DFT results

r2SCAN run on D023-ZrGa3 [I4/mmm] finished: temperature coefficient of resistance (TCR) at 300 K = 0.36 % per K, ρ(77 K) = 2.0 μΩ·cm, resistivity of a 8 nm nanowire along the most favorable of the three axes at 300 K = 28 μΩ·cm, current-weighted carrier mean free path ℓ (300 K) = 15 nm, Drude scattering time τ at 300 K = 16 fs, electronic thermal conductivity from the Wiedemann–Franz law at 300 K = 58 W/(m·K)